transition-state theory on HSE06-D3(BJ)//r2SCAN+rVV10 run on H-terminated Si(001)-(2×1) under +1.5% biaxial strain, reaction SiCl2(g) + H* → SiHCl2* (insertion in a surface bond) at a surface Si atom, in-plane supercell area 2.44 nm² (remark: not checked against measurements) finished: log10(rate/s⁻¹) per free site from the gas at 1 Torr, 400 °C = 2.5, log10(rate/s⁻¹) per free site from the gas at 1 Torr, 600 °C = 2.3, log10(rate/s⁻¹) per free site from the gas at 1 Torr, 800 °C = 2.2, log10(rate/s⁻¹) per free site from the gas at 1 Torr, 1000 °C = 2.2, log₁₀ of the first-order rate constant for reaction from the adsorbed state, in s⁻¹, at 400 °C = 6.8, log₁₀ of the first-order rate constant for reaction from the adsorbed state, in s⁻¹, at 600 °C = 8.0